DFT results

[PET-OMAD-S (machine-learned potential)] Ta₂NbSi₂ (#127): G_VRH = 107.9 GPa, E_Hill = 272.9 GPa, C11 = 338.0 GPa, C12 = 124.7 GPa, C13 = 132.4 GPa, C33 = 285.1 GPa
[SevenNet-0 (machine-learned potential)] SrNiTeO₆ (#149): G_VRH = 33.44 GPa, E_Hill = 88.89 GPa, C11 = 160.4 GPa, C12 = 84.67 GPa, C13 = 53.44 GPa, C33 = 105.6 GPa
[r²SCAN] PtNi₂Cu₃ (#8): G_VRH = 71.73 GPa, E_Hill = 192.2 GPa, Poisson's ratio (Voigt–Reuss–Hill average) = 0.340, polycrystalline longitudinal sound velocity = 5.012 km/s, polycrystalline transverse sound velocity = 2.469 km/s, ΘD (elastic) = 362.2 K
[MACE-MPA-0 (machine-learned potential)] HfAg₄Au₄ (#8): G_VRH = 26.08 GPa, E_Hill = 72.09 GPa, highest Γ-point phonon frequency of the simulation cell = 134.1 cm-1, enthalpy of mixing ΔH_mix from the I4/mmm end members HfAu₈ and HfAg₈ = -55.98 meV/atom, Poisson's ratio (Voigt–Reuss–Hill average) = 0.382, polycrystalline longitudinal sound velocity = 3.108 km/s